Computed values

r2SCAN (Freysoldt) run on vacant triply coordinated oxygen site next to a single Sr atom in HfO₂ with Δμ(O) set to −2 eV finished: correlation energy (U) = 0.996 eV, binding energy E_b = 1.87 eV